[r²SCAN] low-density non-crystalline InGaZnO4 (mass density 5.24 g/cm³), Ga atom (bonded to 4 O; 3.04 Å from the defect) at an O vacancy (charge +2; the missing O was bonded to 1 In, 1 Ga and 1 Zn; nearest metals Zn at 2.2 Å, Ga at 3.0 Å, Zn at 3.4 Å, In at 3.4 Å and Zn at 3.4 Å) (remark: such values missed their lab check; a learned potential made the glass; the structure isn't a minimum in HSE06; includes a lasting rearrangement of the glass): ⁷¹Ga quadrupolar coupling constant C_Q = 23.7 MHz, EFG asymmetry parameter η = 0.64